When interstitial Na (Na_i) in ordered Sn0.125Ge0.875Te (R3m) is calculated with the study of a defect (r2SCAN+rVV10, against HSE06's band edges), the defect formation energy E_f (E_F at midgap, most favorable chemical potentials) is 1.94 eV and the formation energy of the interstitial with the Fermi level at midgap, referenced to the pure element is 0.18 eV.
When the (120) facet of Sc2Al3 (Fdd2) is calculated with r2SCAN+rVV10, the work function Φ is 4.18 eV.